Q: What does optB88-vdW give for Ta2As (space group P-62m)?
A: The density of states within about 0.2 eV of the Fermi energy is 0.515 states/eV per atom.

Q: What does optB86b-vdW give for ZrMoPt4 (space group Pmmm)?
A: The density of states within about 0.2 eV of the Fermi energy is 0.636 states/eV per atom.

Task: estimate the GGA-PBEsol result for LaC8 (space group P6/mmm).
Answer: density of states within about 0.2 eV of the Fermi energy 0.185 states/eV per atom, Voigt–Reuss–Hill shear modulus 104.2 GPa, aggregate Young's modulus Y (VRH) 263.1 GPa, elastic tensor component C11 707.9 GPa, elastic tensor component C12 115.1 GPa and elastic tensor component C13 29.53 GPa

Task: estimate the BEEF-vdW result for La2Y2O (space group P4/mmm) (keeping the Y2Sc2O lattice).
Answer: density of states within about 0.2 eV of the Fermi energy 1.016 states/eV per atom

Task: estimate the HISS result for Ni5Sc (space group Cmmm).
Answer: density of states within about 0.2 eV of the Fermi energy 0.268 states/eV per atom, DOS spin polarization near E_F -3.33 % and largest atomic spin magnetic moment 0.916 Bohr magnetons

Task: estimate the r²SCAN result for GeV3C3Sn (space group Amm2).
Answer: density of states within about 0.2 eV of the Fermi energy 0.631 states/eV per atom, Voigt–Reuss–Hill shear modulus 37.28 GPa, aggregate Young's modulus Y (VRH) 102.7 GPa, VRH Poisson's ratio 0.377, isotropic aggregate V_P 5.923 km/s and transverse elastic wave velocity in the polycrystal 2.633 km/s

Task: estimate the r²SCAN result for InZn2N (space group P63/mmc) (keeping the Mg2InN lattice).
Answer: density of states within about 0.2 eV of the Fermi energy 0.320 states/eV per atom

Task: estimate the r2SCAN+SOC result for Sr2Au2ZnSi5 (space group Amm2) (+1% uniaxial strain along [100], other dimensions held).
Answer: density of states within about 0.2 eV of the Fermi energy 0.345 states/eV per atom, E_strain 0.634 meV per atom and uniaxial stress (tension positive) 1.096 GPa